{"formula": "Ti3GeO8", "sg": "P4122", "case": "(201) surface", "xc": "r2SCAN meta-GGA", "E_vac − E_VBM [eV]": 7.44}
{"formula": "In₂MgN₂", "sg": "R3̄m", "xc": "HSE06 hybrid DFT", "computed energy gap [eV]": 1.06}
{"formula": "HfPd₆Ti", "sg": "P6₃/mmc", "xc": "r2SCAN meta-GGA", "net magnetic moment μ [Bohr magnetons per atom]": 0.00}
{"formula": "O₈Si₃Sr₂", "sg": "P2₁/c", "xc": "r2SCAN meta-GGA", "hole self-trapping energy [eV]": 1.36, "depth of the hole polaron level [eV]": 3.01, "O-site self-trapped hole (STH) level above the valence band edge [eV]": 3.01}
{"formula": "Hf₃Hg₂N₅PbSc₃", "sg": "R3m", "xc": "GGA-PBEsol", "volume [Å³/atom]": 14.8}
{"formula": "BiIF2", "sg": "P3m1", "xc": "r2SCAN meta-GGA", "volume [Å³/atom]": 23.8}
{"formula": "Ag₂Se₄SiZn", "sg": "I222", "xc": "r²SCAN+rVV10", "bulk elastic modulus [GPa]": 35}
{"formula": "Ag2TaNbO6", "sg": "C2/m", "case": "(11-1) surface", "xc": "r2SCAN meta-GGA", "remark": "perhaps lowered by a distortion", "surface energy [J m-2]": 0.75}
{"formula": "F₅NiY", "sg": "C2/c", "xc": "HSE06 hybrid DFT", "computed energy gap [eV]": 6.37}
{"formula": "Ag₂FeO₄", "sg": "Fd3̄m", "xc": "r2SCAN meta-GGA", "bulk elastic modulus [GPa]": 105}
{"formula": "spinel CoO₂", "xc": "r2SCAN meta-GGA", "max. atomic moment [μB]": 0.63, "magnetisation μ_0M [T]": 0.38, "absolute spin polarisation at the Fermi level [%]": 100, "E(lowest non-FM order) − E(FM) [meV per magnetic atom]": 23}
{"formula": "3R-CuO₂Rh", "case": "(011̄2) surface plane", "xc": "the study of adsorption in HSE06 (starting from r²SCAN's structures)", "E_ads of CO (HSE06) [eV]": -1.67, "E_ads of H₂O (HSE06) [eV]": -1.03, "CO adsorption energy minus H₂O adsorption energy with the HSE06 hybrid functional [eV]": -0.64}
{"formula": "N₂SiZn", "sg": "Pmc2₁", "case": "Ag interstitial", "xc": "r²SCAN, against HSE06's band edges", "donor energy level below the bottom of the conduction band [eV]": 0.64, "deepest defect energy level (above the VBM or below the CBM, whichever is closer) [eV]": 0.64}
{"formula": "TaTe2", "sg": "C2/m", "xc": "rev-vdW-DF2", "area-weighted mean surface energy from the Wulff construction [J m-2]": 0.45, "relative area of the most exposed facet family in the Wulff construction [%]": 40, "flatness of the equilibrium crystal shape": 1.96, "degree of elongation of the equilibrium particle shape": 1.08, "sphericity of the equilibrium crystal shape": 0.85, "E_f of a 5 nm nanoparticle [eV atom⁻¹]": -0.231}
{"formula": "RaS₄Se₃", "sg": "P3", "xc": "r²SCAN+rVV10", "computed energy gap [eV]": 1.50}
{"formula": "AlC₂Hf₂Zr", "sg": "P6₃/mmc", "xc": "r2SCAN meta-GGA", "volume [Å³/atom]": 15.5}
{"formula": "Ca3Ta2O8", "sg": "P-1", "case": "(02-1) surface", "xc": "r2SCAN meta-GGA", "E_vac − E_VBM [eV]": 6.01}
{"formula": "AgK", "sg": "Fm3̄m", "xc": "r²SCAN+rVV10", "net magnetic moment μ [Bohr magnetons per atom]": 0.00}
{"formula": "O₁₄S₂Sb₂Te", "sg": "R3̄", "xc": "r2SCAN meta-GGA", "modulus of rigidity (G) [GPa]": 40, "Young's modulus [GPa]": 87}
{"formula": "LaPPdRh", "sg": "Cmcm", "case": "He interstitial", "xc": "r2SCAN meta-GGA", "He–host binding energy for a single guest atom [eV]": -1.54, "effective volume of one added helium atom [Å3]": 5.5, "net cell magnetic moment change ΔM for one added He atom [μB]": 0.00}
{"formula": "Au3GaAl8", "sg": "Pm-3m", "xc": "r2SCAN meta-GGA", "net magnetic moment μ [Bohr magnetons per atom]": 0.00}
{"formula": "Cs₃PtRbTe", "sg": "Pmc2₁", "case": "(010) surface plane", "xc": "r²SCAN+rVV10", "E_vac − E_VBM [eV]": 2.49}
{"formula": "Mo₂N₁₀Ta₇Tl", "sg": "P6̄m2", "xc": "r²SCAN+rVV10", "formation energy [eV atom⁻¹]": -1.10}
{"formula": "B₂MoW", "sg": "I4₁md", "case": "(110) surface plane", "xc": "DFT-LDA", "surface energy [J m-2]": 3.09}
{"formula": "CaPd₂Si₂", "sg": "I4/mmm", "case": "(112) surface plane", "xc": "RPBE", "remark": "on (112), next to Pd", "RPBE energy barrier for dissociative chemisorption of H₂(g) [eV]": 0.67, "RPBE transition-state energy for H₂ dissociation [eV]": 0.67, "RPBE energy of H₂ fragments coadsorbed on neighboring sites [eV]": 0.50}
{"formula": "C₅Zr₈", "sg": "R3̄m", "xc": "r2SCAN meta-GGA", "bulk elastic modulus [GPa]": 159}
{"formula": "ZrTiCu2GeSi", "sg": "I4mm", "xc": "r2SCAN meta-GGA", "ρ_calc [g/cm3]": 6.73, "energy relative to the most stable decomposition products [meV atom⁻¹]": 34, "cohesive energy per atom [eV atom⁻¹]": 5.02, "DOS at E_F [per eV per atom]": 0.32}
{"formula": "C₃Hf₄", "sg": "Pm3̄m", "xc": "r2SCAN meta-GGA", "bulk elastic modulus [GPa]": 216}
{"formula": "Ga₂Pt₃Si₄", "sg": "C2/m", "case": "(201) surface plane", "xc": "r2SCAN meta-GGA", "surface energy [J m-2]": 1.04}
{"formula": "Zr3Co11Cd2B2", "sg": "R-3m", "xc": "r2SCAN meta-GGA", "modulus of rigidity (G) [GPa]": 48, "Young's modulus [GPa]": 132}
{"formula": "AlF", "sg": "F4̄3m", "xc": "GW (G0W0 from r²SCAN)", "computed energy gap [eV]": 0.75}
{"formula": "Ba₃Cu₂Ge₂Li₄S₁₂Si", "sg": "C2", "case": "P substitutional on S", "xc": "the study of a defect (r²SCAN, against HSE06's band edges)", "defect formation energy at mid-gap under the most favorable growth conditions [eV]": 1.34, "E_peak of the acceptor emission [eV]": 1.32}